DFT results

We ran vdW-DF-cx on ordered Mg₀.₅Zn₀.₅O (space group Pm) ((010) in-plane biaxial strain of +2%, no out-of-plane cell relaxation) and found that its hole effective mass m_h* harmonically averaged over directions is 0.879 m0.

When Pd4Se (space group P-421c) (+1.5% uniaxial strain along [001], other dimensions held) is calculated with rSCAN, the DOS within ~0.2 eV of E_F is 0.471 states/eV per atom.

We ran rev-vdW-DF2 on β′-MoO3 (space group P21/c) and found that its formation energy per atom is -2.11 eV/atom. In the lab, MoO3 (Pnma) shows a formation enthalpy of -744.6 kJ/mol (298 K).

When Ni₄Pt₃PdSi₈ (space group Pm) (under an applied pressure of 10 GPa) is calculated with PBEsol, the theoretical band gap is 0.00 eV.

When WSnS₃Se (space group P3m1) is calculated with rev-vdW-DF2, the mean atomic volume is 21.3 Å³/atom.

We ran PBE0@PBE on Y₃BePS₄ (space group P4̄3m) (ε_biax = -1.5% in the (001) plane) and found that its theoretical band gap is 3.15 eV.

We ran PET-OMat-S (machine-learned potential) on SrSi2 (space group P4132) (-3% biaxial strain in the (111) plane) and found that its minimum optical phonon frequency ω_min at the Γ point (imaginary modes negative) is 81.85 cm⁻¹.

We ran PBE+D3 on CuLi₂RbO₂ (space group I4mm) and found that its theoretical minimum direct energy gap is 3.142 eV.